HSE06@PBE gives NaPSeTe (P3m1, #156) a theoretical electronic band gap of 0.29 eV. DFT-PBEsol predicts that In<sub>2</sub>GaP<sub>3</sub> (I-4m2, #119) (-3% equibiaxial strain in (110)) has a volume per atom of 22.8 Å³ per atom. rigid-ion Morse (force field) predicts that GeSi2O6 (C222) (-2.25% biaxial strain in the (001) plane) has an E(ε) − E(0) of 6.301 meV per atom and an average in-plane stress (tensile positive) of -3.032 GPa. DFT-PBEsol gives ordered Sn<sub>1.5</sub>Ge<sub>0.5</sub>C (P3m1, #156) (remark: doubtful: the k-mesh, or the interpolation on it, may be too coarse) an average DOS within approximately ±0.2 eV of the Fermi level of 0.240 states/eV per atom.